Simulation summary

compound  symmetry  case  theory  result
TiPd  P4/nmm, #129  -  DFT (r2SCAN)  crystal density 8.130 g/cm^3; nearest-neighbor distance averaged over all atoms 2.614 Å; lattice parameter a 3.230 Å; lattice parameter c 6.040 Å; mean distance between the palladium site and the 14 closest atoms 2.919 Å
Ca4Ir4Si3Ge  R3  -  DFT (r2SCAN)  crystal density 7.041 g/cm^3; nearest-neighbor distance averaged over all atoms 2.554 Å; lattice parameter a 9.024 Å; lattice parameter c 10.90 Å; mean distance between the iridium site and the 3 closest atoms 2.307 Å
C₂CdN₂Se₂  P2₁/c, #14  -  r2SCAN+D3(BJ)  crystal density 3.809 g/cm^3; nearest-neighbor distance averaged over all atoms 1.516 Å; lattice parameter a 5.750 Å; unit-cell parameter b 3.921 Å; lattice parameter c 12.47 Å; conventional unit cell angle β 91.29 °
CsYCdCl₆  P312, #149  -  hybrid DFT (HSE06)  crystal density 2.822 g/cm^3; nearest-neighbor distance averaged over all atoms 2.744 Å; lattice parameter a 6.944 Å; lattice parameter c 7.708 Å; mean distance between the yttrium site and the 6 closest atoms 2.646 Å
Sn₃SeTe₂  P3m1, #156  P3m1 ordering, 33% unlike pairs  DFT (PBEsol)  crystal density 6.543 g/cm^3; nearest-neighbor distance averaged over all atoms 3.055 Å
C4H4TlI3N2  P-1  -  r2SCAN+D3(BJ)  crystal density 3.805 g/cm^3; nearest-neighbor distance averaged over all atoms 1.571 Å; lattice parameter a 7.410 Å; unit-cell parameter b 9.516 Å; lattice parameter c 9.618 Å; first-shell ⟨d⟩ at the Tl site 2.420 Å
LiAgHgTaTe4  P222  -  DFT (r2SCAN)  crystal density 5.433 g/cm^3; nearest-neighbor distance averaged over all atoms 2.730 Å; lattice parameter a 6.171 Å; unit-cell parameter b 6.622 Å; lattice parameter c 7.530 Å; mean distance between the mercury site and the 4 closest atoms 2.982 Å
Cd₆S₅Se  R3m, #160  -  DFT (r2SCAN)  crystal density 4.851 g/cm^3; nearest-neighbor distance averaged over all atoms 2.558 Å; lattice parameter a 4.194 Å; lattice parameter c 61.59 Å; mean distance between the cadmium site and the 4 closest atoms 2.568 Å
ZnSb₂SeSCl₂  Cm, #8  -  DFT (PBEsol)  crystal density 4.594 g/cm^3; nearest-neighbor distance averaged over all atoms 2.546 Å; lattice parameter a 13.95 Å; unit-cell parameter b 3.806 Å; lattice parameter c 6.686 Å; conventional unit cell angle β 90.63 °
Mn₄Ga₂GeC  P3̄m1, #164  -  DFT (r2SCAN)  crystal density 6.960 g/cm^3; nearest-neighbor distance averaged over all atoms 2.404 Å; lattice parameter a 2.896 Å; lattice parameter c 14.57 Å; first-shell ⟨d⟩ at the Mn site 2.620 Å
Ti₂NbNi₃  Amm2, #38  -  DFT (PBEsol)  crystal density 7.563 g/cm^3; nearest-neighbor distance averaged over all atoms 2.527 Å; lattice parameter a 4.296 Å; unit-cell parameter b 2.655 Å; lattice parameter c 14.04 Å; mean distance between the nickel site and the 12 closest atoms 2.617 Å
Ti₂SSe₃  Cm, #8  -  rVV10  crystal density 4.572 g/cm^3; nearest-neighbor distance averaged over all atoms 2.554 Å
Sn6Ge7Pb3  Pm  -  DFT (r2SCAN)  crystal density 6.216 g/cm^3; nearest-neighbor distance averaged over all atoms 2.645 Å; lattice parameter a 7.650 Å; unit-cell parameter b 4.403 Å; lattice parameter c 14.61 Å; conventional unit cell angle β 90.25 °
NbMoTe₄  Amm2, #38  -  r2SCAN+rVV10  crystal density 7.312 g/cm^3; nearest-neighbor distance averaged over all atoms 2.740 Å; lattice parameter a 3.657 Å; unit-cell parameter b 13.88 Å; lattice parameter c 6.255 Å; mean distance between the niobium site and the 6 closest atoms 2.786 Å
Na₂CdZnF₆  Fm3̄m, #225  -  DFT (PBEsol)  crystal density 3.869 g/cm^3; nearest-neighbor distance averaged over all atoms 2.205 Å; lattice parameter a 8.339 Å; mean distance between the sodium site and the 12 closest atoms 2.949 Å
C₆H₄F₄Br₂P₂  P1̄, #2  -  HSE06+D3  crystal density 2.113 g/cm^3; nearest-neighbor distance averaged over all atoms 1.337 Å; lattice parameter a 6.047 Å; unit-cell parameter b 6.576 Å; lattice parameter c 8.726 Å; mean distance between the phosphorus site and the 2 closest atoms 1.724 Å